Within r²SCAN+rVV10, neutral interstitial cobalt in orthorhombic CaCoOS (space group Cmc2$_{1}$) (32-atom cell, from the pure elements) (remark: doubtful: it includes the strain energy of another functional's geometry) is found to have an E$_{form}$ of 2.16 eV.
Within HSE06 hybrid DFT, a neutral Mg-on-Ca antisite (site 2 of 3) in Ca5Mg (space group P-6m2) (24-atom cell, Mg-rich) (remark: doubtful: it includes the strain energy of another functional's geometry) is found to have an E$_{form}$ of -0.05 eV.
Within DFT (PBEsol), a neutral vacant aluminum site in rhombohedral KAlC$_{2}$O$_{6}$ (space group R$\bar{3}$) (40-atom cell, from the pure elements) is found to have an E$_{form}$ of 12.15 eV.
Within DFT-LDA, a neutral tellurium-on-selenium antisite (6-fold site) in monoclinic Sb$_{6}$Se$_{2}$Te$_{7}$ (space group Cm) (45-atom cell, from the pure elements) (remark: doubtful: it includes the strain energy of another functional's geometry) is found to have an E$_{form}$ of 0.24 eV.
A neutral vacant ruthenium site in rhombohedral tantalum ruthenium nickel silicide Ta$_{2}$RuNiSi$_{2}$ (space group R3m) (24-atom cell, from the pure elements) was studied in SevenNet-0 (machine-learned potential), where its E$_{form}$ equals 0.43 eV.
Within HSE06 hybrid DFT, a neutral hydrogen interstitial in monoclinic LuPb$_{2}$SbO$_{6}$ (space group C2/m) (30-atom cell, from the pure elements) (remark: doubtful: it includes the strain energy of another functional's geometry) is found to have an E$_{form}$ of 2.72 eV.
A neutral lanthanum-on-strontium antisite in monoclinic Sr-La-Cu compound Sr$_{2}$LaCu$_{9}$ (space group C2/m) (36-atom cell, from the pure elements) was studied in SevenNet-0 (machine-learned potential), where its E$_{form}$ equals -0.31 eV.
Within HSE06 hybrid DFT, a neutral Te vacancy (site 4 of 6) in Cd2ZnTe3 (space group Pm) (24-atom cell, from the pure elements) (remark: doubtful: it includes the strain energy of another functional's geometry) is found to have an E$_{form}$ of 2.91 eV.
A neutral vacant carbon site (next to 2 Nb and 4 V) in monoclinic vanadium tantalum niobium carbide V$_{2}$TaNb$_{2}$C$_{5}$ (space group C2/m) (30-atom cell, from the pure elements) was studied in r2SCAN meta-GGA, where its E$_{form}$ equals -0.01 eV.
A neutral germanium-on-niobium antisite (6-fold site) in tetragonal niobium germanide Nb$_{3}$Ge$_{2}$ (space group P4/mbm) (30-atom cell, Ge-rich) was studied in MACE-MPA-0 (machine-learned potential) (remark: doubtful), where its E$_{form}$ equals 1.73 eV.
Within r²SCAN+D3(BJ)-ATM, a neutral hydrogen interstitial in monoclinic barium gallium telluride Ba$_{2}$GaTe$_{4}$ (space group P2$_{1}$/m) (28-atom cell, from the pure elements) (remark: doubtful: it includes the strain energy of another functional's geometry) is found to have an E$_{form}$ of 1.06 eV.
Within DFT (PBEsol), a neutral germanium-on-sulfur antisite (site 7 of 9) in triclinic Sn$_{8}$Ge$_{2}$S$_{9}$Se (space group P1) (40-atom cell, from the pure elements) is found to have an E$_{form}$ of 1.82 eV.